Calculated properties

HSE06 run on Y2HfP3 (P-3m1), neutral He interstitial, 24-atom cell finished: DOS within ~0.4 eV of EF = 0.196 states/eV per atom
rVV10 run on trigonal VSnS3Te (#156), neutral Sn vacancy (Vac_Sn), 24-site supercell finished: DOS within ~0.4 eV of EF = 0.708 states/eV per atom, spin polarisation in the vicinity of the Fermi level = 57.06 %, total magnetic moment per cell = 0.683 μ_B, maximum site-projected spin moment = 1.101 μ_B
LDA run on tetragonal MgSc4Cu5 intermetallic (#123), neutral Sc vacancy (V_Sc) (site 1 of 2), 40-site supercell finished: DOS within ~0.4 eV of EF = 0.756 states/eV per atom
optB88-vdW run on orthorhombic niobium palladium silicide NbPdSi (#62) finished: DOS within ~0.4 eV of EF = 0.572 states/eV per atom